## In5Sn2 in C2/m, monoclinic
r²SCAN results
density of states within about 0.4 eV of the Fermi level: 0.473 states/eV per atom

## Al3Ir in P6_3/mmc, hexagonal, Ta on the Ir site, with 5.56% tantalum
r²SCAN results
density of states within about 0.4 eV of the Fermi level: 0.169 states/eV per atom